When Nb at the Ta position (Nb_Ta) in Tl3TaS4 in No. 217 (on 1 of 4 sublattice sites) is calculated with SevenNet-0 (machine-learned potential), the substitution energy is 0.30 eV. When P substituting for Se (6-fold site) in Bi3Se4 in R-3m (1 in 16) is calculated with PET-MAD-S 1.6 (machine-learned potential) (remark: doubtful: it includes the strain energy of another functional's geometry), the substitution energy is 0.27 eV. We ran DFT-PBEsol on Al substituting for Cd in CdCN2 in R-3m (1 in 8) and found that its substitution energy is -1.40 eV. When Ge at the Si position (Ge_Si) (next to 6 Co, 1 Fe and 6 Si) in FeCo3Si4 in No. 146 (on 1 of 16 sublattice sites) is calculated with DFT-HSE06 (remark: doubtful), the substitution energy is 0.96 eV. When P substituting for C in Mg2Rh6C in Fm-3m (1 in 4) is calculated with DFT (LDA) (remark: doubtful: it includes the strain energy of another functional's geometry), the substitution energy is -0.97 eV. We ran r²SCAN+rVV10 on As at the O position (As_O) in ZnAlNO in No. 26 (on 1 of 8 sublattice sites) and found that its substitution energy is 7.57 eV. When Cd at the Ag position (Cd_Ag) in SrLa2Ag2Al7 in No. 12 (on 1 of 6 sublattice sites) is calculated with DFT-HSE06, the substitution energy is 0.18 eV. We ran WC on K at the Sr position (K_Sr) in SrMg2Au in No. 63 (on 1 of 8 sublattice sites) (remark: doubtful: it includes the strain energy of another functional's geometry) and found that its substitution energy is 1.22 eV. We ran DFT-HSE06 on B at the N position (B_N) in AgNCO in No. 148 (on 1 of 12 sublattice sites) and found that its substitution energy is -0.02 eV. When Co at the Ni position (Co_Ni) (next to 2 In, 8 Ni and 2 Ta) in TaNi6In in No. 123 (on 1 of 24 sublattice sites) is calculated with DFT-r2SCAN, the substitution energy is 0.65 eV. We ran DFT-PBEsol on Bi at the Cd position (Bi_Cd) (site 1 of 3) in Cd3ZnTe4 in No. 6 (on 1 of 12 sublattice sites) (remark: doubtful) and found that its substitution energy is 1.90 eV. We ran BEEF-vdW on Rh at the Y position (Rh_Y) in A-type yttrium sesquioxide in No. 164 (on 1 of 12 sublattice sites) and found that its substitution energy is 8.30 eV.